First-principles data

PET-OMat-S (machine-learned potential) predicts that Ba2TiSnO6 (P4/mmm) (-0.8% (100) biaxial strain) has a mean atomic volume of 13.8 Å³/atom.